Computed values

| crystal | space group | theory | result |
|---|---|---|---|
| Bi1 Sb1 Sc2 | P63/mmc | r2SCAN+rVV10 | scandium electric field gradient (V_zz) -1.07 ×10²¹ V/m²; scandium electric field gradient (EFG) asymmetry parameter 0.00; Sc quadrupolar coupling magnitude 5.67 MHz; position of the highest-frequency peak in the scandium NQR spectrum 1.21 MHz; bismuth electric field gradient (V_zz) -4.72 ×10²¹ V/m²; bismuth electric field gradient (EFG) asymmetry parameter 0.00 |
| Bi2 Ga3 | R-3c | r2SCAN+rVV10 | gallium electric field gradient (V_zz) 3.42 ×10²¹ V/m²; gallium electric field gradient (EFG) asymmetry parameter 0.63; Ga quadrupolar coupling magnitude 14.1 MHz; position of the highest-frequency peak in the gallium NQR spectrum 7.52 MHz; bismuth electric field gradient (V_zz) 24.8 ×10²¹ V/m²; bismuth electric field gradient (EFG) asymmetry parameter 0.00 |
| YZrFe6B4 | Pmmm | DFT (r2SCAN) | yttrium electric field gradient (V_zz) 3.85 ×10²¹ V/m²; yttrium electric field gradient (EFG) asymmetry parameter 0.10; zirconium electric field gradient (V_zz) 0.96 ×10²¹ V/m²; zirconium electric field gradient (EFG) asymmetry parameter 0.87; Zr quadrupolar coupling magnitude 4.10 MHz; position of the highest-frequency peak in the zirconium NQR spectrum 1.11 MHz |
| YbCrTeO6 | P-31c | r2SCAN+U | chromium electric field gradient (V_zz) 0.76 ×10²¹ V/m²; chromium electric field gradient (EFG) asymmetry parameter 0.06; Cr quadrupolar coupling magnitude 2.77 MHz; position of the highest-frequency peak in the chromium NQR spectrum 1.39 MHz; tellurium electric field gradient (V_zz) 3.23 ×10²¹ V/m²; tellurium electric field gradient (EFG) asymmetry parameter 0.26 |
| In1 K2 Se4 Tl1 | I-4 | r2SCAN+rVV10 | selenium electric field gradient (V_zz) -23.9 ×10²¹ V/m²; selenium electric field gradient (EFG) asymmetry parameter 0.90 |
| Co1 Cu1 F6 Rb2 | Cmmm | r2SCAN+U | rubidium electric field gradient (V_zz) 1.06 ×10²¹ V/m²; rubidium electric field gradient (EFG) asymmetry parameter 0.18; Rb quadrupolar coupling magnitude 3.43 MHz; position of the highest-frequency peak in the rubidium NQR spectrum 1.72 MHz; copper electric field gradient (V_zz) -20.5 ×10²¹ V/m²; copper electric field gradient (EFG) asymmetry parameter 0.71 |
| Ba2 Cl1 H2 I1 O2 | P3m1 | DFT (r2SCAN) | iodine electric field gradient (V_zz) 10.7 ×10²¹ V/m²; iodine electric field gradient (EFG) asymmetry parameter 0.00; I quadrupolar coupling magnitude 177 MHz; position of the highest-frequency peak in the iodine NQR spectrum 53.2 MHz; chlorine electric field gradient (V_zz) 0.73 ×10²¹ V/m²; chlorine electric field gradient (EFG) asymmetry parameter 0.00 |
| Al1 In5 | Cm | DFT (r2SCAN) | aluminum electric field gradient (V_zz) -0.75 ×10²¹ V/m²; aluminum electric field gradient (EFG) asymmetry parameter 0.12; Al quadrupolar coupling magnitude 2.67 MHz; position of the highest-frequency peak in the aluminum NQR spectrum 0.800 MHz |
| Br4 Nb1 O1 Tl1 | C2 | r2SCAN+rVV10 | oxygen electric field gradient (V_zz) -1.98 ×10²¹ V/m²; oxygen electric field gradient (EFG) asymmetry parameter 0.14; O quadrupolar coupling magnitude 1.23 MHz; position of the highest-frequency peak in the oxygen NQR spectrum 0.367 MHz |
| Pd2 Pt1 Ru1 | P4mm | DFT (r2SCAN) | ruthenium electric field gradient (V_zz) -1.39 ×10²¹ V/m²; ruthenium electric field gradient (EFG) asymmetry parameter 0.00; Ru quadrupolar coupling magnitude 15.5 MHz; position of the highest-frequency peak in the ruthenium NQR spectrum 4.64 MHz |
| NbNi2Pt6 | C2/m | DFT (r2SCAN) | niobium electric field gradient (V_zz) -3.53 ×10²¹ V/m²; niobium electric field gradient (EFG) asymmetry parameter 0.78; Nb quadrupolar coupling magnitude 27.3 MHz; position of the highest-frequency peak in the niobium NQR spectrum 4.32 MHz; nickel electric field gradient (V_zz) -5.38 ×10²¹ V/m²; nickel electric field gradient (EFG) asymmetry parameter 0.51 |
| Al1 Ga1 V4 | Cmmm | DFT (r2SCAN) | gallium electric field gradient (V_zz) -5.26 ×10²¹ V/m²; gallium electric field gradient (EFG) asymmetry parameter 0.21; Ga quadrupolar coupling magnitude 21.7 MHz; position of the highest-frequency peak in the gallium NQR spectrum 10.9 MHz; aluminum electric field gradient (V_zz) -2.25 ×10²¹ V/m²; aluminum electric field gradient (EFG) asymmetry parameter 0.10 |